First-principles data

## nickel on Mo sites in the tetragonal MoSi2(110) / Ti-terminated TiN(111) coincidence interface, A = 0.71 nm² per solute, coincidence lattice of 4:9 surface meshes, azimuthal rotation 0.1°, TiN strained by 0.9% and 0.6%
PBEsol results
remark: not checked against measurements; an idealized interface, with no sites tried inside the TiN
segregation energy from a substitutional site in bulk MoSi2 (negative if bound) (most stable site): -2.13 eV